Within r2SCAN+rVV10, Na/h-BN free-standing monolayer with a pentagon-heptagon grain boundary, tilt angle 21.8°, homoelemental B-B bonds (one Na atom) (where it lands from below) is found to have a net Bader charge of Na of 0.13 e, a Na magnetic moment (Hirshfeld) of 0.79 Bohr magnetons, a total spin moment of the cell of 1 Bohr magnetons and a shortest sodium–boron distance of 3.90 Å.
Within r2SCAN+rVV10, one Na atom on free-standing monolayer 1H-WSe2 with one W vacancy (where it lands from above) is found to have a net Bader charge of Na of 0.89 e, a Na magnetic moment (Hirshfeld) of 0.00 Bohr magnetons, a total spin moment of the cell of 1 Bohr magnetons and a shortest sodium–selenium distance of 2.80 Å.
Within r²SCAN, a pair made of sodium on the zinc site and the hydrogen interstitial in wurtzite ZnO (charge 0, atom: Na with 4 O at 2.18 to 2.27 Å, part of the defect) is found to have a Na Bader charge q (ground state) of 0.86 e.